Simulation summary

tantalum carbide [Fm3̄m], migration of the He interstitial by RPBE on rescaled r2SCAN geometries (remark: not checked against measurements; the barrier differs much at the rougher settings that chose the path) -> Em (3D diffusion, without ZPE) 0.66 eV, ZPE-corrected 3D migration barrier (ZPE from r2SCAN) 0.63 eV
molybdenum mononitride [Pnma], migration of the B interstitial, in its equilibrium configuration B kicks out a host N atom and occupies its site by RPBE on rescaled r2SCAN geometries (remark: not checked against measurements) -> Em (3D diffusion, without ZPE) 2.37 eV, ZPE-corrected 3D migration barrier (ZPE from r2SCAN) 2.34 eV